Calculated properties

According to r²SCAN, NbFe4Ga intermetallic (space group #216) has a slope of ln(magnetic moment) vs. ln(volume) of 1.37 and an incompressibility K of 156 GPa.

According to r²SCAN, Ca2Ni7 intermetallic (space group #166) has a slope of ln(magnetic moment) vs. ln(volume) of 1.27 and an incompressibility K of 122 GPa.

According to r²SCAN, Ca3BiO6 (calcium bismuth oxide) (space group #148) has a slope of ln(magnetic moment) vs. ln(volume) of 0.11 and an incompressibility K of 97.0 GPa.

At the r²SCAN level, Co2NiPdN (cobalt nickel palladium nitride) (space group #123) shows a slope of ln(magnetic moment) vs. ln(volume) of 0.52 and an incompressibility K of 213 GPa.

At the r²SCAN level, YFe2Al10 intermetallic (space group #63) shows a slope of ln(magnetic moment) vs. ln(volume) of 13.5 and an incompressibility K of 102 GPa.

According to r²SCAN, AgCuF4 (silver copper fluoride) (space group #14) has a slope of ln(magnetic moment) vs. ln(volume) of -0.02 and an incompressibility K of 39.1 GPa.

At the r²SCAN level, Mn3Ni4Ga intermetallic (space group #139) shows a slope of ln(magnetic moment) vs. ln(volume) of 0.51 and an incompressibility K of 155 GPa.

According to r2SCAN+U, Ca3LaFe4O12 (calcium lanthanum iron oxide) (space group #6) has a slope of ln(magnetic moment) vs. ln(volume) of 0.22 and an incompressibility K of 173 GPa.

At the r²SCAN level, Ba1 Ga1 O6 Te1 (space group #163) shows a slope of ln(magnetic moment) vs. ln(volume) of 0.09 and an incompressibility K of 84.3 GPa.

According to r²SCAN, C1 Sb1 Y3 (space group #63) has a slope of ln(magnetic moment) vs. ln(volume) of 0.93 and an incompressibility K of 78.0 GPa.

According to r²SCAN, Ca2RhHfO6 (calcium rhodium hafnium oxide) (space group #14) has a slope of ln(magnetic moment) vs. ln(volume) of 0.11 and an incompressibility K of 180 GPa.

According to r²SCAN, La2Ir3PtAs4 (lanthanum iridium platinum arsenide) (space group #115) has a slope of ln(magnetic moment) vs. ln(volume) of 2.06 and an incompressibility K of 154 GPa.

According to r2SCAN+U, double perovskite Ca2MnReO6 has a slope of ln(magnetic moment) vs. ln(volume) of 0.38 and an incompressibility K of 141 GPa.

At the r²SCAN level, NiPd6Cu (space group C2/m) shows a slope of ln(magnetic moment) vs. ln(volume) of 0.36 and an incompressibility K of 176 GPa.

According to r2SCAN+rVV10, Cu1 Mn1 Sb2 Se5 (space group #36) has a slope of ln(magnetic moment) vs. ln(volume) of 0.17 and an incompressibility K of 25.1 GPa.

According to r²SCAN, V2Fe3Rh3 intermetallic (space group #47) has a slope of ln(magnetic moment) vs. ln(volume) of 1.21 and an incompressibility K of 191 GPa.

According to r²SCAN, Ba2InZrO6 (space group Fm-3m) has a slope of ln(magnetic moment) vs. ln(volume) of 0.41 and an incompressibility K of 126 GPa.

According to r²SCAN, CaVNiAs2 (space group I-4m2) has a slope of ln(magnetic moment) vs. ln(volume) of 1.00 and an incompressibility K of 68.8 GPa.

At the r²SCAN level, YSc2Sn intermetallic (space group #63) shows a slope of ln(magnetic moment) vs. ln(volume) of 0.66 and an incompressibility K of 64.9 GPa.

At the r²SCAN level, La4Mg7Si6 (space group C2/m) shows a slope of ln(magnetic moment) vs. ln(volume) of 1.51 and an incompressibility K of 62.6 GPa.

According to r²SCAN, GdNi3 intermetallic (space group #166) has a slope of ln(magnetic moment) vs. ln(volume) of 0.43 and an incompressibility K of 139 GPa.

At the r²SCAN level, ZrMn4Si2 (zirconium manganese silicide) (space group #136) shows a slope of ln(magnetic moment) vs. ln(volume) of 1.48 and an incompressibility K of 110 GPa.

At the r²SCAN level, EuPtSb (space group Pnma) shows a slope of ln(magnetic moment) vs. ln(volume) of 0.04 and an incompressibility K of 89.1 GPa.

According to r²SCAN, CrNi6Sn (space group P4/mmm) has a slope of ln(magnetic moment) vs. ln(volume) of 1.90 and an incompressibility K of 191 GPa.

According to r²SCAN, Zr2CoAs (zirconium cobalt arsenide) (space group #11) has a slope of ln(magnetic moment) vs. ln(volume) of 3.63 and an incompressibility K of 136 GPa.

At the r2SCAN+U level, Sr2DyMoO6 (strontium dysprosium molybdenum oxide) (space group #14) (remark: 4f moments left out) shows a slope of ln(magnetic moment) vs. ln(volume) of 0.66 and an incompressibility K of 146 GPa.

At the r²SCAN level, Mg14MnBi intermetallic (space group #187) shows a slope of ln(magnetic moment) vs. ln(volume) of 0.28 and an incompressibility K of 41.2 GPa.

According to r²SCAN, La21Mn8Sn7C12 (lanthanum manganese tin carbide) (space group #225) has a slope of ln(magnetic moment) vs. ln(volume) of 1.64 and an incompressibility K of 62.3 GPa.

At the r2SCAN+rVV10 level, Y6AuSb2 (yttrium gold antimonide) (space group #189) shows a slope of ln(magnetic moment) vs. ln(volume) of 0.60 and an incompressibility K of 67.4 GPa.

At the r²SCAN level, CeZn11 intermetallic (space group #141) shows a slope of ln(magnetic moment) vs. ln(volume) of 0.48 and an incompressibility K of 91.6 GPa.

At the r²SCAN level, CuMgZn2S4 (copper magnesium zinc sulfide) (space group #121) shows a slope of ln(magnetic moment) vs. ln(volume) of 4.81 and an incompressibility K of 71.9 GPa.

According to r²SCAN, La2Co2Al intermetallic (space group #15) has a slope of ln(magnetic moment) vs. ln(volume) of 4.64 and an incompressibility K of 58.7 GPa.